{"compound": "h-BN", "method": "derived from HSE06 and from the Bethe-Salpeter equation (on r2SCAN's bands)", "E_g,dir,min(HSE06) − E_b(S_1 exciton) [eV]": 5.01}
{"compound": "CsSc(SO4)2", "space_group": "P-3m1", "method": "derived from HSE06 and from the Bethe-Salpeter equation (on r2SCAN's bands)", "E_g,dir,min(HSE06) − E_b(S_1 exciton) [eV]": 4.64}